First-principles data

formula; symmetry; functional; remark; static permittivity
cubic perovskite rubidium cadmium fluoride; -; DFT (PBEsol); -; 17.2
tetragonal BeCuAgCl4; #82; DFT (PBEsol); -; 6.3
Mg2Cd3STe4; Imm2; DFT (PBEsol); doubtful; 10.1
monoclinic BaSr3Cu2As2O2; #6; DFT (PBEsol); doubtful; 21.5